Computed values

formula & symmetry & case & functional & calculated band-gap energy [eV] \\
\hline
SrGa$_2$B$_2$N & I4/mmm & at 5 GPa & HSE06 & 0.00 \\
Ga$_2$BAs$_3$ & I$\bar{4}$m2 & -1.5% biaxial strain in the (001) plane & HSE12 & 1.60 \\